Computed values

Calculations on a W atom (bonded to 1 H at 1.88 Å and 5 Se at 2.49 to 2.53 Å; bonded to the added H; 3.1 Å into the monolayer WSe2 from the other interface) at a Se vacancy with added 2 H (charge -1; spin moment 1 μB; 2.0 Å into the monolayer WSe2 from the interface) in a stack of a-HfO2/ML-WSe2 with PBEsol ΔSCF on HSE06+D3(BJ) geometries (remark: atoms' shifts narrowly missed their lab check; one small model of the interface) yield an initial-state part of the W 4f shift (relative to the mean line inside the monolayer WSe2 without the defect) of -0.51 eV and a final-state (screening) part of the W 4f shift (relative to the mean line inside the monolayer WSe2 without the defect) of 0.00 eV.